DFT results

At the r2SCAN+rVV10 level, the reaction SiMe3(NMe2) → SiMe3* + NMe2* (dissociative adsorption) on bare GaAs(110) (1.35 nm² cell) shows a d(Si–As) at the TS (bond formed) of 2.66 Å, a d(N–Ga) at the TS (bond formed) of 2.03 Å, a R(Si-N) in the transition-state geometry, bond broken of 2.20 Å and a lower limit of the transition-state imaginary frequency of 85 cm^-1.